Calculated properties

When YB (R-3m) is calculated with HSE03, the mean atomic volume is 17 Å³ per atom.